1. gaseous Co(EtCp)F⁺, triplet, cation of: (ethylcyclopentadienyl)fluorocobalt: ωB97X-D3(BJ) (remark: a ground state's spin is unsure) shortest Co–C bond length (central atom to ligand) 2.195 Å, longest Co(center)–C(ligand) distance 2.217 Å, Co-F internuclear distance 1.734 Å, EtCp-Co-F angle 137 degrees
2. gaseous Co(EtCp)(OH)⁻, triplet, anion of: (ethylcyclopentadienyl)(hydroxo)cobalt: ωB97X-D3(BJ) shortest Co–C bond length (central atom to ligand) 2.193 Å, longest Co(center)–C(ligand) distance 2.216 Å, Co-O internuclear distance 1.888 Å, EtCp-Co-O angle 176 degrees